Calculated properties

orthorhombic MgZn₅S₆ (space group C222), -3% uniaxial strain parallel to [001]
functional: DFT (PBEsol)
hole mass (harmonic mean over directions): 0.421 m_e
median energy of the optical transitions: 6.212 eV
energy relative to the unstrained cell: 2.767 meV/atom
uniaxial stress, positive in tension: -1.409 GPa

CdI2-type magnesium iodide
functional: HSE06@PBE
computed band gap: 4.4 eV

trigonal Ba₃OS₂ (space group P3̄m1), P3m1-type order, 17% pairs of dissimilar atoms
functional: SevenNet-l3i5 (machine-learned potential)
volume: 29 Å³ per atom

tetragonal K₂CdSiS₄ (space group I4̄2m)
functional: DFT (r2SCAN)
formation energy: -1.0 eV per atom